crystal	space group	system	theory	remark	result
beta-Ga2O3	C2/m	Os on Ga's site, charge +2, spin 3/2, on the Ga site with 6 O at a mean 2.00 Å, about Cs symmetry, nucleus: Ga with 4 O at 1.82 to 1.92 Å, 3.39 Å from the atom with the most spin	DD-PBE0 on HSE06 geometries	the isotropic part lacks core polarization	isotropic hf interaction constant a of ⁶⁹Ga 9.26 MHz; axial hyperfine coupling constant b of ⁶⁹Ga (with A∥ = a + 2b) 1.27 MHz
F at the Σ3 (112)[1-10] symmetric tilt grain boundary in bcc Ta	-	one solute atom per 0.80 nm²	r2SCAN meta-GGA	this method missed its lab check	min E_seg vs. interstitial solute in bulk Ta (E_seg < 0: segregation favored) -0.27 eV